Simulation summary

formula, space group, case, functional, calculated band gap [eV]
BaZn2P2, Pnma, start: r²SCAN, GW (G0W0@r2SCAN), 1.0
Ag2PdBr6, "P-31m, #162", start: HSE06, GW (G0W0@HSE06), 0.7